Simulation summary

CuAl7 (space group P4/mmm) / r²SCAN / intrinsic resistivity at 300 K 4.2 uOhm cm
TiNbTaN3 (space group Cm) / GGA-PBEsol / intrinsic resistivity at 300 K 28.3 uOhm cm